Task: estimate the hybrid DFT (HSE06) result for the (110) surface of Ba2Cd (space group I4/mmm) (14.8 Å film).
Answer: work function 2.51 eV

Q: What does N12 give for the (112̄0) surface of Zr₆AlN (space group R3̄) (4.2 Å thick film)?
A: The work function is 3.18 eV.

Task: estimate the hybrid DFT (HSE06) result for the (100) surface of Au₃Ag₂In (space group Pmmn) (4.8 Å thick film) (remark: doubtful).
Answer: work function 4.54 eV

Q: What does DFT (PBEsol) give for the (100) surface of GdNi4As2 (space group P42/mnm) (14.4 Å film)?
A: The work function is 4.63 eV.